Simulation summary

C1 Fe1 O2 Sr1 in P4/mmm by r2SCAN => net spin moment 0.36 μ_B/atom
Mn2SnMoO7 in Cm, +2% biaxial strain in the (001) plane by PBE => net spin moment 0.91 μ_B/atom
Co5 Ge3 Pd3 Si1 in P3m1 by PBEsol => net spin moment 0.13 μ_B/atom
Cu3Au-type MnNi3 by LDA => net spin moment 0.97 μ_B/atom; vs measured: saturation moment per atom = 1.1 μB (Cu3Au type, 0 K, ordered state)
wüstite (ferrous oxide), (111) in-plane biaxial strain of +2.4% by PBEsol => net spin moment 2.00 μ_B/atom
Cs1 Mn2 O10 Ta3 in P4/mmm by PBE+U => net spin moment 0.62 μ_B/atom
L12 MnZn3 in Pm-3m, spins alternating (110) planes by PBE => net spin moment 0.00 μ_B/atom
SrMnO3 in P63/mmc, spins alternating (0001) planes by PBE => net spin moment 0.00 μ_B/atom
Fe6SnGe2Si3 in P3m1, +2.4% uniaxial strain along [0001] by PBEsol => net spin moment 0.57 μ_B/atom
C1 Mn3 Sn1 in Pm-3m by optB86b-vdW => net spin moment 0.61 μ_B/atom; vs measured: saturation moment per atom = 0.42 μB (perovskite, ferromagnetic, per Mn atom)
D03 Fe3Ga by PBEsol => net spin moment 1.55 μ_B/atom
Ca1 Fe2 O6 Sr1 in P4/mmm, +3% (100) biaxial strain, out-of-plane dimension fixed by PBE => net spin moment 0.73 μ_B/atom
B2 Cr1 Mg1 O6 in R-3 by r2SCAN => net spin moment 0.20 μ_B/atom
Br3 Cl3 Cu2 Rb2 in Cm, using the Cs2Cu2Cl3Br3 cell parameters by PBE => net spin moment 0.19 μ_B/atom
NiGa2O4 (nickel gallium oxide) in I4/mmm by r2SCAN => net spin moment 0.24 μ_B/atom
C14 ZrMn2 in P63/mmc by RPBE => net spin moment 0.52 μ_B/atom